With PBEsol on r²SCAN+rVV10 geometries, we obtain for a freestanding (101)-oriented tetragonal Hf0.5Zr0.5O2 (P42/nmc) thin film with a thickness of 6 cation layers (indexed on a 3.6 × 3.6 × 5.2 Å cell, Hf and Zr in alternate planes, bare, doped with 1 Y for Hf and 1 interstitial H per 45 Å² cell, dopants in the second cation layer) (remark: the same calculation in r2SCAN+rVV10 missed its lab check; the doped film is only metastable; the doped film is only metastable with the dopants in the middle) an E_seg (vs. film center, negative = favorable) of -0.572 eV per Y.

With r²SCAN on r²SCAN+rVV10 geometries, we obtain for a free-standing (010) slab of polar orthorhombic (Pca21) HfO2 with 6 cation layers (polar axis c, 2×1 cell, bare, doped with 2 Y for Hf and 1 O vacancy per 53 Å² cell, dopants in the second cation layer at the face with the higher vacuum level before doping) (remark: the same calculation in r2SCAN+rVV10 missed its lab check; includes the doped film's leaving its phase with the dopants in the middle) an E_seg (vs. film center, negative = favorable) of 0.209 eV per Y.